Calculated properties

We ran ωB97M-V//ωB97X-D3(BJ) on the gas-phase ion-pair formation e⁻ + GaMe(SiMe3) → Ga(SiMe3)⁺ + CH3⁻ + e⁻ (remark: not checked against measurements) and found that its thermochemical threshold energy at 0 K is 8.22 eV.
We ran CCSD(T)//ωB97X-D3(BJ) on dissociative ionization of gaseous SiF(NH2) into Si(NH2) + F⁺ + 2 e⁻ by electron impact (remark: not checked against measurements) and found that its thermochemical threshold energy at 0 K is 23.66 eV.
When the Cl-loss channel forming CoF⁻ in DEA to gaseous CoFCl is calculated with CCSD(T)//ωB97X-D3(BJ) (remark: not checked against measurements), the thermochemical threshold energy at 0 K is 2.85 eV.
When the gas-phase ion-pair formation e⁻ + RhOBr2 → RhBr2⁺ + O⁻ + e⁻ is calculated with PBE0-D3(BJ)//ωB97X-D3(BJ) (remark: not checked against measurements; a ground state's spin is unsure), the thermochemical threshold energy at 0 K is 11.64 eV.
When the gas-phase ion-pair formation e⁻ + InMe(NMe2) → InMe⁺ + NMe2⁻ + e⁻ is calculated with B2GP-PLYP-D3(BJ)//ωB97X-D3(BJ) (remark: not checked against measurements), the thermochemical threshold energy at 0 K is 7.92 eV.
When the gas-phase ion-pair formation e⁻ + Ta(CF3)F4 → Ta(CF3)F3⁺ (rearranged) + F⁻ + e⁻ is calculated with r2SCAN-D4//ωB97X-D3(BJ) (remark: not checked against measurements), the thermochemical threshold energy at 0 K is 9.50 eV.
When the gas-phase dissociative ionization e⁻ + SeMe → Se + CH3⁺ + 2 e⁻ is calculated with CCSD(T)//ωB97X-D3(BJ) (remark: not checked against measurements), the thermochemical threshold energy at 0 K is 12.42 eV.
We ran CCSD(T)//ωB97X-D3(BJ) on the gas-phase dissociative ionization e⁻ + Mo(O)Me → MoMe + O⁺ + 2 e⁻ (remark: not checked against measurements; some of this molecule's thresholds have a large triples correction) and found that its thermochemical threshold energy at 0 K is 19.66 eV.
We ran PBE0-D3(BJ)//ωB97X-D3(BJ) on the gas-phase ion-pair formation e⁻ + SnH(OMe) → SnH⁺ + OCH3⁻ + e⁻ (remark: not checked against measurements) and found that its thermochemical threshold energy at 0 K is 9.08 eV.
When the gas-phase dissociative electron attachment e⁻ + GeH3(vinyl) → GeH2(vinyl) + H⁻ is calculated with r2SCAN-D4//ωB97X-D3(BJ) (remark: not checked against measurements), the thermochemical threshold energy at 0 K is 2.68 eV.
When the gas-phase DEA reaction RuF3Cl + e⁻ → RuF3 + Cl⁻ is calculated with PBE0-D3(BJ)//ωB97X-D3(BJ) (remark: not checked against measurements; a ground state's spin is unsure), the thermochemical threshold energy at 0 K is -1.03 eV.
We ran B2GP-PLYP-D3(BJ)//ωB97X-D3(BJ) on the gas-phase dissociative electron attachment e⁻ + InMe2(SMe) → InMe(SMe) + CH3⁻ (remark: not checked against measurements) and found that its thermochemical threshold energy at 0 K is 2.63 eV.
When the gas-phase DEA reaction IrCl2Br2 + e⁻ → IrCl2Br + Br⁻ is calculated with ωB97M-V//ωB97X-D3(BJ) (remark: not checked against measurements; a ground state's spin is unsure), the thermochemical threshold energy at 0 K is -1.65 eV.
We ran PBE0-D3(BJ)//ωB97X-D3(BJ) on the gas-phase dissociative ionization e⁻ + AsH(NHMe)2 → AsH(NHMe) + NHMe⁺ (rearranged) + 2 e⁻ (remark: not checked against measurements) and found that its thermochemical threshold energy at 0 K is 8.57 eV.
When the gas-phase dissociative electron attachment e⁻ + WMe → W + CH3⁻ is calculated with CCSD(T)//ωB97X-D3(BJ) (remark: not checked against measurements; a ground state's spin is unsure), the thermochemical threshold energy at 0 K is 2.54 eV.
When gas-phase dissociative attachment (e + Ga(SiH3) → SiH3 + Ga⁻) is calculated with ωB97M-V//ωB97X-D3(BJ) (remark: not checked against measurements; an atom's spin-orbit lowering may be too small), the thermochemical threshold energy at 0 K is 2.09 eV.
When the gas-phase dissociative ionization e⁻ + MnF3 → MnF2⁺ + F + 2 e⁻ is calculated with r2SCAN-D4//ωB97X-D3(BJ) (remark: not checked against measurements), the thermochemical threshold energy at 0 K is 14.28 eV.
We ran ωB97M-V//ωB97X-D3(BJ) on the gas-phase dissociative ionization e⁻ + Mg(thd) → Mg + thd⁺ (rearranged) + 2 e⁻ (thd: 2,2,6,6-tetramethyl-3,5-heptanedionato) (remark: not checked against measurements) and found that its thermochemical threshold energy at 0 K is 9.21 eV.
We ran B2GP-PLYP-D3(BJ)//ωB97X-D3(BJ) on the gas-phase dissociative electron attachment e⁻ + HfCp(OH) → HfCp + OH⁻ (remark: not checked against measurements; spin-contaminated) and found that its thermochemical threshold energy at 0 K is 4.05 eV.
When the gas-phase dissociative ionization e⁻ + SnF(OH)3 → Sn(OH)3⁺ + F + 2 e⁻ is calculated with B2GP-PLYP-D3(BJ)//ωB97X-D3(BJ) (remark: not checked against measurements), the thermochemical threshold energy at 0 K is 12.82 eV.
We ran r2SCAN-D4//ωB97X-D3(BJ) on the gas-phase dissociative ionization e⁻ + SiCl(OEt) → Si(OEt)⁺ + Cl + 2 e⁻ (remark: not checked against measurements) and found that its thermochemical threshold energy at 0 K is 10.87 eV.
When the gas-phase DEA reaction MnOCl + e⁻ → MnO + Cl⁻ is calculated with B2GP-PLYP-D3(BJ)//ωB97X-D3(BJ) (remark: not checked against measurements), the thermochemical threshold energy at 0 K is 0.46 eV.
When the ionizing electron–ZrCl3(NC4H8) collision in the gas phase that yields the ZrCl3 cation, a neutral NC4H8 fragment and 2 free electrons (ligand: pyrrolidino) is calculated with r2SCAN-D4//ωB97X-D3(BJ) (remark: not checked against measurements), the thermochemical threshold energy at 0 K is 11.41 eV.
We ran r2SCAN-D4//ωB97X-D3(BJ) on the gas-phase dissociative electron attachment e⁻ + SbI2 → SbI⁻ + I (remark: not checked against measurements) and found that its thermochemical threshold energy at 0 K is 0.49 eV.